First-principles data

Q: What does DFT (r2SCAN) give for Pd1 Sr1 Te1 (space group P2₁3, cubic)?
A: The formation energy is -1.2 eV per atom.